First-principles data

optB88-vdW gives a sheet of Sn5Ge5H4 (with F for the outermost H) a workfunction of 7.0 eV.